Calculations on Ga4GeSb2Te in No. 121 with HSE06 yield a least vertical distance from the electrons' band to the next, near its edge, in HSE06, up to 5 eV of 0.44 eV. With G0W0 from r2SCAN, we obtain for zinc-blende AlN a theoretical least direct gap by G0W0 with spin-orbit coupling of 6.33 eV and a theoretical excess of the least direct gap over the band gap by G0W0 with spin-orbit coupling of 0.98 eV. Calculations on LiTa3O8 in C2/c with Boltzmann equation in the hybrid HSE06 yield a share of the lattice thermal conductivity that is tunnelling between modes at 300 K by the Boltzmann equation in HSE06 of 19.56 %, a ratio of the lattice thermal conductivity in HSE06 at 300 K in the best direction to that in the worst of 1.36, a lattice thermal conductivity in HSE06 at 300 K in the worst direction of 2.52 W/(m K), a mean width of the phonons, as a share of their frequency, in HSE06 at 300 K of 4.1 % and a mean lattice thermal conductivity at 300 K by the Boltzmann equation in HSE06 of 2.82 W/(m K). With r2SCAN, from the optical spectrum, we obtain for NbHf5C6 in No. 12 a plasma energy of the free electrons of 4.60 eV. Calculations on a (0 1 0) slab of NdNaBr4 in No. 2 with r²SCAN yield a surface energy of 0.15 J/m². Calculations on Co2Zr4N in No. 227 with r²SCAN yield a root-mean-square Fermi velocity of 1.22 10⁵ m/s, a plasma frequency along a of 1.04 eV, a plasma frequency along b of 1.04 eV and a plasma frequency along c of 1.04 eV. With r2SCAN+rVV10, we obtain for a (0 1 0) slab of C3O6N8 in No. 18 a surface energy of 0.12 J/m². With r²SCAN, we obtain for Cd7Pt4Sr3 in No. 12 a formation energy of -0.58 eV per atom. With r²SCAN, we obtain for Ca2Ga2GeO7 in P21 a volume of 13.4 Å³ per atom. Calculations on AlZn2AgTe4 in No. 121 with r2SCAN+rVV10 yield a density of 5.52 g/cm³, an energy above competing phases of 5 meV/atom and a cohesive energy of 3.00 eV/atom. With HSE06, we obtain for GaCdSbTe in No. 160 (temperature: 300) a lattice thermal conductivity in its best direction at 300 K by the Boltzmann equation in HSE06 of 8.64 W/(m K), a mean lattice thermal conductivity with one isotope of each element at 300 K by the Boltzmann equation in HSE06 of 8.18 W/(m K), a share of the heat-carrying phonons' scattering that is by four-phonon collisions at 300 K by the Boltzmann equation in HSE06 of 17.7 %, a free path beyond which half of the heat is carried at 300 K by the Boltzmann equation in HSE06 of 65.2 nm, a lattice thermal conductivity along a at 300 K by the Boltzmann equation in HSE06 of 8.64 W/(m K) and a lattice thermal conductivity along b at 300 K by the Boltzmann equation in HSE06 of 8.64 W/(m K). With Boltzmann equation in r2SCAN, we obtain for SrCaP2 in P-62m a share of the lattice thermal conductivity that is tunnelling between modes at 300 K by the Boltzmann equation in r2SCAN of 4.00 %, a ratio of the best direction's lattice thermal conductivity to the worst's at 300 K by the Boltzmann equation in r2SCAN of 1.09, a lattice thermal conductivity in its worst direction at 300 K by the Boltzmann equation in r2SCAN of 5.10 W/(m K), a mean width of the phonons, as a share of their frequency, at 300 K by the Boltzmann equation in r2SCAN of 1.50 %, a mean lattice thermal conductivity at 300 K by the Boltzmann equation in r2SCAN of 5.25 W/(m K) and a mean lattice thermal conductivity in r2SCAN at 300 K in grains of 20 nm of 2.19 W/(m K).